Computed values

Crystal; Symmetry; Case; Functional; Remark; Result
Ta3MoW4B4; #38; -; BEEF-vdW; -; mean density of states in a window of roughly ±0.4 eV centred on E_F 0.422 states/eV per atom
CeMo2CSi2; #123; point defect v_Ce^{0}, 24-atom cell, μ_i = μ_i(pure element); HSE; doubtful: it includes the strain energy of another functional's geometry; ΔE_f 5.17 eV
RuNiGe4; #69; point defect v_Ge^{0}, 24-atom host supercell; r²SCAN+rVV10; -; mean density of states in a window of roughly ±0.4 eV centred on E_F 0.400 states/eV per atom
LaRh2P2; I4/mmm; neutral P-on-Rh antisite (4-fold site), 30-atom cell; HISS; -; mean density of states in a window of roughly ±0.4 eV centred on E_F 0.278 states/eV per atom
NbTi2SiC4; #156; (11-20) surface plane, film thickness 8.1 Å; HSE; -; mean density of states in a window of roughly ±0.2 eV centred on E_F 0.200 states/eV per atom
matlockite-type BaFI; #129; (100) surface plane, film thickness 13.8 Å; GGA-PBEsol; -; E_vac − E_CBM 1.43 eV
B2 MnPd; Pm-3m; In substituting for Mn, 1 in 16; GGA-PBEsol; -; "mean density of states in a window of roughly ±0.4 eV centred on E_F 0.619 states/eV per atom; spin polarisation in the vicinity of the Fermi level -4.45 %; net spin magnetisation per cell 4.036 Bohr magnetons; maximum local spin moment 3.883 Bohr magnetons"
Pd5Au2Sb; #139; -; GGA-PBEsol; -; "mean density of states in a window of roughly ±0.2 eV centred on E_F 0.433 states/eV per atom; Hill-averaged shear modulus G_H 45.10 GPa; polycrystalline Young's modulus (Hill) 125.1 GPa; C11 233.3 GPa; C12 145.5 GPa; C13 172.2 GPa"